| Compound | System | Functional | Remark | Mean Cl-Si ICOHP (added Cl bonded to 1 Si) [eV] | Mean Cl-Si bond order ICOBI (added Cl bonded to 1 Si) |
|---|---|---|---|---|---|
| initially bare 4H-SiC(11-20), after adsorbing 18.6 Cl per nm² | 1.07 nm² cell | r2SCAN+rVV10 | a rebuilt layer, which a real surface needn't reach; from a provisional projection | -7.55 | 0.89 |